Calculated properties

With r2SCAN, we obtain for dissolved Bi in Hf (P63/mmc) (remark: this method missed its lab check on differences between solutes) an equilibrium activation energy of diffusion by vacancies, from its most stable site of 3.11 eV.
Calculations on Li solute in W (No. 223) with PBEsol on r2SCAN geometries (remark: the same calculation in r2SCAN missed its lab check on differences between solutes) yield an equilibrium activation energy of diffusion by vacancies, from its most stable site of 6.04 eV.